Computed values

rVV10+SOC run on CoCu₄, (0001) thin film, slab thickness ca. 10 Å, Miller indices {111} in the underlying cubic lattice, Fe substitution at the outermost Cu positions finished: near-Fermi-level density of states (DOS, window half-width ≈ 0.2 eV) = 1.068 states/eV per atom, maximum local spin moment = 2.393 μ_B, maximum absolute local orbital moment = 0.096 μ_B
PBEsol run on V4W3Mn (P4/mmm), (110) surface, 6.4 Å film finished: near-Fermi-level density of states (DOS, window half-width ≈ 0.2 eV) = 1.167 states/eV per atom
WC run on (112̄0) MgB surface (#166), 9.4 Å slab (remark: doubtful) finished: near-Fermi-level density of states (DOS, window half-width ≈ 0.2 eV) = 0.331 states/eV per atom
HSE06 run on (100) Pt₂AgZn₂ surface (#127), 3.7 Å slab finished: near-Fermi-level density of states (DOS, window half-width ≈ 0.2 eV) = 0.266 states/eV per atom